Calculated properties

Q: What does DFT-r2SCAN give for C substituting for Si at the coincidence interface of C54 TiSi2(001) with Ru(0001) (one solute atom per 0.79 nm², matched at 1:3 surface cells, rotated by 29.9°, Ru strained by 2% and 1.4%, with a the shortest axis and c the longest) (remark: not checked against measurements; an idealized interface, with no sites tried inside the Ru; may depend strongly on the coverage; the conductor would break within itself first)?
A: The free-surface segregation energy from its most stable form, off the lattice sites beside an empty Si site, in bulk TiSi2 (negative if bound) (solute on the TiSi2 fracture surface) is -2.31 eV.

Task: estimate the rev-vdW-DF2 result for cyclo[CCCCHCH] adsorbed on Al-terminated D023-ZrAl3(110).
Answer: net charge of the adsorbed species by Bader analysis -2.98 e, adsorbate-induced work function change, one adsorbate per 1.47 nm² -0.11 eV and largest harmonic frequency of the adsorbed species 3102 cm-1

Q: What does DFT-r2SCAN give for the Na_Zn–Na_Zn complex in zinc-blende ZnS (lowest formation energy configuration for each q) (remark: the pair may not be bound; not checked against measurements)?
A: The min eig(P_ij), elastic dipole tensor, q = -2, E_F − E_VBM = 0 (positive for expansion) is 10.1 eV, the P_2 (principal elastic dipole components ordered P_1 ≤ P_2 ≤ P_3, positive = expansive), q = -2, E_F = E_VBM is 12.5 eV and the largest eigenvalue of the defect force-dipole tensor at charge -2, with the Fermi level at the valence band edge (positive when the defect expands the lattice) is 12.5 eV.

Q: What does LAK on r²SCAN geometries give for a Ga atom (bonded to 4 O; 3.87 Å from the defect) at interstitial H (charge -1; as a hydroxyl; nearest metals Ga at 2.4 Å, In at 2.8 Å, Ga at 2.9 Å, Ga at 3.1 Å and Ga at 3.4 Å) in amorphous In-Ga-O with In:Ga = 1:2 (remark: such values missed their lab check; a learned potential made the glass; metals trap two of the electrons, and in HSE06 such forms are almost never as stable as charge +1)?
A: The ⁷¹Ga quadrupolar coupling constant C_Q is -31.2 MHz.

Q: What does LAK ΔSCF on r²SCAN geometries give for an O atom (neighbours Ga at 1.85 Å (which has 2 O), Ga at 1.92 Å (5 O), In at 2.16 Å (6 O); 2.54 Å from the defect) at an O vacancy with one H 2.7 Å away (charge -1; as H on metal; the missing O was bonded to 1 In, 1 Ga and 1 Zn; the metals nearest to the vacant site are In at 1.3 Å, Ga at 1.6 Å, Zn at 2.7 Å, In at 3.1 Å and Ga at 3.4 Å) in a-InGaZnO4 cooled at a rate of 270 × 10¹² K/s (remark: not checked against measurements; a learned potential made the glass; metals trap two of the electrons, and in HSE06 such forms are almost never as stable as charge +1; without the cell's charged background, about 0.2 eV higher per unit of positive charge)?
A: The ΔBE(O 1s) relative to the O mean in the defect-free film is 0.02 eV.

Task: estimate the binary-encounter-Bethe (BEB) theory on G0W0 levels//ωB97X-D3(BJ) result for gaseous WCl5(OtBu) (name: (tert-butoxo)pentachlorotungsten) (remark: not checked against measurements).
Answer: total ionization cross section at an incident electron energy of 100 eV 33.9 Å², total ionization cross section at an incident electron energy of 200 eV 26.6 Å², total ionization cross section at an incident electron energy of 500 eV 15.4 Å² and total ionization cross section at an incident electron energy of 1000 eV 9.28 Å²

Task: estimate the DFT-r2SCAN result for an H atom (neighbours Ga at 1.57 Å (which has 3 O), Ga at 1.99 Å (4 O); nearest O at 2.46 and 2.49 Å) at an O vacancy with one H 2.4 Å away (charge 0; as H on metal; the missing O was bonded to 1 In and 2 Ga; the metals nearest to the vacant site are In at 1.8 Å, In at 2.4 Å, Ga at 2.6 Å, Zn at 3.0 Å and Ga at 3.5 Å) in amorphous In-Ga-Zn-O (In:Ga:Zn = 2:1:1) (remark: a learned potential made the glass; this form is never the stable one in HSE06).
Answer: s-channel spin population in the atom's projector augmented-wave sphere 0.011 electrons

Q: What does PW6B95-D3(BJ)//ωB97X-D3(BJ) give for the reactant complex of the gas-phase abstraction Cu(hfac)(vtms) + OH → Cu(Si(CH2)(CH3)2(CHCH2))(hfac) + H2O (doublet; hfac: hexafluoroacetylacetonate, vtms: vinyltrimethylsilane, SiC5H12) (remark: not checked against measurements)?
A: The H(298 K) − ΣH(free reactants, 298 K) is -143.0 kJ/mol.

Q: What does ωB97M-V/C-PCM//B3LYP-D4 give for the aqueous cleavage of the Si-O bond of Si(OH)2-O in the ring Si(OH)2O(SiH2O)2 (a cluster model of strained SiO2) by F⁻ with NH4⁺ (3 extra explicit H2O, [preassociated etchant] = 1 M, associative mechanism) (remark: this method missed its lab check)?
A: The Gibbs free energy barrier at 25 °C (largest rise from the reactants or any preceding minimum) is 41.2 kJ/mol and the log10 of the per-bond transition state theory rate in s⁻¹ at 25 °C with 1 M preformed etchant complex is 5.6.

Q: What does HSE06 ΔSCF on r²SCAN geometries give for an O atom (of a hydroxyl; neighbours Ga at 1.92 Å (which has 4 O), Zn at 2.01 Å (4 O), Zn at 2.28 Å (5 O); H at 1.025 Å; 1.02 Å from the defect) at interstitial H (charge +1; as a hydroxyl; nearest metals Ga at 2.2 Å, Ga at 2.4 Å, Zn at 2.5 Å, Zn at 2.7 Å and Zn at 2.9 Å) in amorphous Ga-Zn-O with Ga:Zn = 1:2 (remark: a learned potential made the glass; without the cell's charged background, about 0.2 eV higher per unit of positive charge)?
A: The ΔBE(O 1s) relative to the O mean in the defect-free film is 1.12 eV.

Q: What does DFT-r2SCAN give for a Zn atom (bonded to 3 O; to 4 O without the defect; 3.82 Å from the defect) at interstitial H (charge -1; as a hydroxyl; nearest metals Zn at 2.5 Å, Zn at 2.5 Å, In at 2.7 Å, Zn at 2.7 Å and Zn at 2.8 Å) in amorphous In-Ga-Zn-O (In:Ga:Zn = 1:1:4) (remark: such values missed their lab check; a learned potential made the glass; metals trap two of the electrons, and in HSE06 such forms are almost never as stable as charge +1; includes a lasting rearrangement of the glass)?
A: The C_Q (e²qQ/h) of ⁶⁷Zn is 49.8 MHz and the electric field gradient asymmetry parameter is 0.15.

Task: estimate the DFT-PBEsol result for the band of the rock of CH3 bonded to In (mixed with the motion of the slab's own bonds; 3 modes per cell) at the reacting site after the step O-SiMe3* + InMe3 → O-InMe2* + SiMe4 (earlier: SiMe3(NMe2) binds at O-H and loses NMe2 as HNMe2) on α-cristobalite SiO2(101) surface with 4.9 single silanol groups per nm² (supercell cross-section 1.6 nm²) (remark: not checked against measurements; another conformer than in r2SCAN+rVV10; the product may have lower forms; less sure, as it couples to atoms that were held; rough, from few k-points).
Answer: sum of the two in-plane components of the infrared intensity per cell 240 km/mol

Q: What does HSE06 on r²SCAN geometries give for Ti_i in amorphous Si2N2O (+2 charge state, Fermi level at the middle of the gap, averaged over supercells using the most stable site in each) (remark: not checked against measurements; a learned potential made the glass; the guest binds to a flaw of the glass in some cells)?
A: The solution energy referenced to the isolated Ti atom is -4.26 eV.

Task: estimate the DFT-PBEsol result for the band of the antisymmetric N-H stretch of NH2 bonded to Si (one mode per cell) at the reacting site after the step N-HfCl(NH2)2* + NH3 → N-Hf(NH2)3* + HCl (earlier: HfCl4 binds at N-H and loses Cl as HCl, then NH3 replaces the grafted group's Cl with NH2, releasing HCl (twice)) on NH2/NH-terminated β-Si3N4(0001) (6.0 NH2 nm⁻², 6.0 NH nm⁻²) (supercell cross-section 1.5 nm²) (remark: not checked against measurements; the product may have lower forms).
Answer: absolute IR intensity A per cell (E-field perpendicular to the surface) 1.2 km/mol

Task: estimate the DFT-r2SCAN result for an O atom (neighbours Ga at 1.86 Å (which has 4 O), Ga at 1.89 Å (4 O), Ga at 2.00 Å (4 O); 2.62 Å from the defect) at an O vacancy (charge +1; the missing O was bonded to 2 Ga and 1 Zn; nearest metals Ga at 1.6 Å, Zn at 1.8 Å, Ga at 3.1 Å, Zn at 3.3 Å and Ga at 3.5 Å) in amorphous Ga-Zn-O with Ga:Zn = 2:1 (remark: a learned potential made the glass; this form is never the stable one in HSE06).
Answer: s-channel spin population in the atom's projector augmented-wave sphere 0.009 electrons and on-site p spin magnetisation within the PAW radius 0.034 electrons

Q: What does r²SCAN ΔSCF on r²SCAN+rVV10 geometries give for a surface Si atom (bonded to 4 Ni and Si, and to O of the adsorbate; 0.1 Å above the adsorbate-free surface's top heavy atom; one of 3 alike) beside intact adsorbed Ti(OMe)4 on bare (010) surface of NiSi (space group Pnma, b < a and b < c) (areal coverage of 0.89 per square nanometer) (remark: its lab check passed, but had no case like this; the thin slab distorts; the surface is metastable, as it has a lower form; partly dissociated, with a bond stretched by over 18%)?
A: The binding energy of the Si 2p3/2 photoemission line (zero at the Fermi level, calibrated using one measured line) is 100.03 eV, the E_B(Si 2p3/2) − E_B(substrate Si 2p3/2) is 0.46 eV, the Si 2p3/2 initial-state shift vs. the substrate line is 0.28 eV and the final-state term of ΔE_B(Si 2p3/2) relative to the substrate peak is 0.18 eV.

Task: estimate the harmonic transition-state theory on optB88-vdW//rev-vdW-DF2 result for the elementary step Si2H6* → 2 SiH3* on a CoSi2(111) slab with Si termination and 6.3 CH2CHCH2/nm² precoverage (cell cross-section 1.12 nm^2) (remark: the same calculation in rev-vdW-DF2 missed its lab check on clean surfaces' barriers; the surface itself rearranges; the search may have missed a lower arrangement of the layer; no saddle, and the path may rise further).
Answer: log10 of the forward rate constant in s⁻¹ at 200 °C -15.6, log10 of the forward rate constant in s⁻¹ at 300 °C -10.3, log10 of the forward rate constant in s⁻¹ at 400 °C -6.7 and log₁₀ of the reaction probability per gas-surface collision at 300 °C, without blocking by the layer -20.9

Q: What does DFT-r2SCAN give for an O atom (bonded to 1 In, 2 Ga and 1 Zn; to 1 In and 2 Ga without the defect; 3.71 Å from the defect) at interstitial H (charge +1; as a hydroxyl; nearest metals Zn at 2.4 Å, Ga at 2.5 Å, In at 2.7 Å, Zn at 2.8 Å and Zn at 2.9 Å) in amorphous In-Ga-Zn-O (In:Ga:Zn = 1:2:1) (remark: not checked against measurements; a learned potential made the glass; without the cell's charged background, about 0.2 eV higher per unit of positive charge; with the core hole its sign may differ)?
A: The initial-state O 1s core-level shift (CLS) from the mean O binding energy in the defect-free film is 0.73 eV and the initial-state ΔBE(O 1s) vs. the same atom without the defect is 0.99 eV.

Q: What does DFT-r2SCAN give for vacancy-assisted Cd migration in ditantalum nitride (Ta2N) [P-31m, #162] (replacing tantalum, with a tantalum-site vacancy as its partner)?
A: The Bader charge on Cd in the most stable configuration is 0.18 e, the Cd magnetic moment in the lowest-energy configuration is 0 μB, the ground-state relaxation volume is -0.9 Å3, the shortest Cd–N interatomic distance in the most stable configuration is 2.34 Å and the shortest Cd–Ta interatomic distance in the most stable configuration is 2.83 Å.

Task: estimate the HSE06 on r²SCAN+rVV10 geometries result for tetragonal (P42/nmc) HfO2 with Y on 6.25% of the cation sites and compensating vacancies on 1.56% of the O sites (clamped to the polar phase's (001) plane at -3% biaxial strain, in its own lowest orientation, one quasi-random Hf30Y2O63 cell) (remark: the same calculation in r2SCAN+rVV10 missed its lab check).
Answer: energy relative to the polar o-phase (Pca2_1) film 3.6 meV per formula unit

Q: What does rev-vdW-DF2//r²SCAN+rVV10 give for the reaction AlMe3 → AlMe2* + Me* (dissociative adsorption) on clean MgO(100) (periodic surface cell, 1.41 nm²) (remark: r2SCAN+rVV10 missed its lab check on barriers)?
A: The activation barrier from the adsorbed state is 2.02 eV, the ΔE_TS with reactants at infinite separation as reference is 0.36 eV and the reverse barrier is 0.06 eV.

Q: What does rev-vdW-DF2 give for Co(acac)2 adsorbed on Co/Si-terminated CoSi(100) precovered with 2.6 N(CH3)2 per nm² (1.56 nm² cell, acac: acetylacetonate) (remark: this method missed its lab check on clean surfaces)?
A: The ΔE_ads (negative for stable adsorption) is -1.24 eV and the change in adsorbate binding energy from the clean surface (positive = weakened, negative = strengthened) is 1.66 eV.

Q: What does ωB97X-D3(BJ) give for gaseous Al(CH3S)(CH3)Cl?
A: The magnitude of the dipole moment is 0.32 D.

Task: estimate the DFT-HSE06 result for a regular Si-Si bond with an added H atom near the SiO2/relaxed Si0.25Ge0.75(001) interface (located in Si0.25Ge0.75, interface 2 at a distance of 0.7 Å) (remark: one site in one model; this method missed its lab check).
Answer: A_iso(29Si) of the atom with the highest spin population, q = 0 -436.2 MHz